| Compound | Symmetry | System | Functional | Remark | Result |
|---|---|---|---|---|---|
| ZrSi2-type hafnium disilicide | - | Pb dopant on a Si site (next to 4 Hf and 4 Si), 12.5% Pb | r2SCAN | - | lattice constant a 3.754 Å; lattice constant b 14.79 Å; lattice constant c 3.727 Å; mean distance from the doped site to its 8 nearest neighbours 2.789 Å; change in volume per atom 6.504 % |
| Nb2MoGe6 | C222 | (001) surface, 20.1 Å film | OFR2 | - | density of states within about 0.2 eV of the Fermi level 0.524 states/eV per atom |
| Nb3TaHf2N6 | P3m1 | Pb dopant on a Hf site (site 1 of 2), 1 in 8 | r2SCAN | doubtful: the average over energy may be far from the value at the Fermi level itself, and can even change the other way | density of states within about 0.4 eV of the Fermi level 0.274 states/eV per atom |
| Cu2MgSe2 | R-3m | (11-20) surface plane, 11.7 Å film | HSEsol | - | calculated smallest direct gap 1.527 eV |
| La2YLuO6 | P21/c | - | PBEsol | - | mean electronic relative permittivity 4.717; long-wavelength refractive index (mean over directions) 2.172 |
| ZnCd2S2Te | Cm | neutral missing Zn atom, 36-atom cell | LDA | - | net spin moment of the cell 0.000 μB; largest spin moment on one atom 0.000 μB |
| Zn2Ag2Sr3P4 | P-3m1 | Te dopant on a P site (3-fold site), 1 in 12 | LDA | - | density of states within about 0.4 eV of the Fermi level 0.222 states/eV per atom |
| BiZnPd6 | P4/mmm | neutral missing Bi atom, 32-atom cell, from the pure elements | HSE06 | doubtful: it includes the strain energy of another functional's geometry | formation energy 3.3 eV |